Computed values

At the TASK on r2SCAN geometries level, AlP:Sn (F-43m, [Sn] = 1.5×10²¹ cm⁻³, 6.25% of the Al sublattice) (periodic array of neutral dopants, at the undoped r2SCAN lattice, no spin-orbit coupling) (remark: not checked against measurements) shows a Bloch character of the unfolded band at the Fermi energy of 62 %, a site-projected band weight on Sn (Fermi surface) of 21 % and a host band weight on the substitution site before doping (at the Fermi surface) of 3.4 %.